Simulation summary

[r2SCAN] tetragonal Cr2Mn3Ga (P4/mmm, #123): average interband dielectric loss factor ε″ over the 800–2500 nm band = 30
[HSE06] Sr3TaN3 (P63/m): calculated lowest direct bandgap = 1.52 eV, calculated energy gap including spin-orbit interaction = 1.47 eV, calculated lowest direct energy gap with spin–orbit effects = 1.52 eV
[r2SCAN] ErMnNi4 (F-43m): local magnetic moment on Er excluding 4f moments = -0.07 μ_B, local magnetic moment on Mn excluding 4f moments = 4.11 μ_B, local magnetic moment on Ni excluding 4f moments = 0.45 μ_B
[r2SCAN+rVV10] triclinic C10H13NO2S (P-1, #2): formation energy relative to the convex hull = 207 meV per atom, cohesive energy = 4.65 eV per atom, mass per unit volume = 1.40 g/cc
[HSE06] rhombohedral Ca3Au8Sn (R3m, #160): calculated band gap = 0.00 eV
[r2SCAN] tetragonal CaPd8Cu4 (I4/mmm, #139): ε_2 at 0.5 eV excluding the intraband (Drude) term = 64, ε_2 at 0.75 eV excluding the intraband (Drude) term = 49, ε_2 at 1 eV excluding the intraband (Drude) term = 32, ε_2 at 1.25 eV excluding the intraband (Drude) term = 27, ε_2 at 1.5 eV excluding the intraband (Drude) term = 24, ε_2 at 2 eV excluding the intraband (Drude) term = 19
[r2SCAN+U] triclinic NiCoV4O12 (P1, #1): formation energy relative to the convex hull = 0.0 meV per atom, mass per unit volume = 3.58 g/cc
[HSE06] orthorhombic InVBr3 (Pnma, #62): calculated band gap = 2.15 eV